DFT results

Crystal; System; Functional; Remark; Result
low-density a-InGaZnO4 model with ρ = 4.75 g·cm⁻³; "O vacancy holding one H (charge 0; as H on metal; the missing O was bonded to 3 In; nearest metals In at 2.3 Å, In at 2.3 Å, In at 3.0 Å, Zn at 3.2 Å and Ga at 3.2 Å)"; LAK on r²SCAN geometries; "not checked against measurements; a learned potential made the glass; this form is never the stable one in HSE06"; "root-mean-square width of the entire electron spin resonance spectrum arising from indium, gallium and hydrogen hyperfine interactions 594.7 mT; rms EPR linewidth ΔB_rms (whole pattern, In, Ga and H hyperfine structure, top-contributing nucleus left out) 11.2 mT; normalized participation ratio of the spin density (~170-atom cell) 0.029"
amorphous ternary oxide containing gallium and zinc in a mole ratio of 1 to 1; "O vacancy (charge +1; the missing O was bonded to 2 Ga and 1 Zn; nearest metals Ga at 1.6 Å, Ga at 2.0 Å, Zn at 2.4 Å, Zn at 3.1 Å and Zn at 3.2 Å)"; r2SCAN; "not checked against measurements; a learned potential made the glass; this form is never the stable one in HSE06"; "root-mean-square width of the entire electron spin resonance spectrum arising from indium, gallium and hydrogen hyperfine interactions 67.3 mT; rms EPR linewidth ΔB_rms (whole pattern, In, Ga and H hyperfine structure, top-contributing nucleus left out) 2.4 mT; normalized participation ratio of the spin density (~160-atom cell) 0.041"